Computed values

When Cu<sub>2</sub>F<sub>6</sub>H<sub>3</sub> in C2/c, #15 is calculated with r2SCAN+U, the volume is 12 Å³/atom.